* ZnPbCl6, freestanding sheet: CHGNet 0.3.0 (machine-learned potential) lowest optical phonon at the zone centre (negative if imaginary) 55.66 cm⁻¹
* TiCuNi2 in R3m: PET-OMat-S (machine-learned potential) lowest optical phonon at the zone centre (negative if imaginary) 73.71 cm⁻¹
* La2TiInO6 in R-3: SevenNet-l3i5 (machine-learned potential) lowest optical phonon at the zone centre (negative if imaginary) -40.40 cm⁻¹
* La4Zr3O12 in R-3: MACE-MPA-0 (machine-learned potential) lowest optical phonon at the zone centre (negative if imaginary) 58.28 cm⁻¹